Simulation summary

the reaction Si2H6* → 2 SiH3* on Rh(111) precovered with 1.3 hfac per nm² (1.57 nm² cell, hfac: hexafluoroacetylacetonate) was studied in optB88-vdW//rev-vdW-DF2 (remark: not checked against measurements; it may split as it lands), where its energy of reaction with all species adsorbed separately equals -4.23 eV.
the reaction IrO(MeCp)* → Ir(MeCp)* + O* on Ir(100) was studied in RPBE//rev-vdW-DF2 (remark: this method puts whole depositions too far uphill; an adsorbate's ring lies on the surface, and has nearly left its metal), where its energy of reaction with all species adsorbed separately equals -0.85 eV.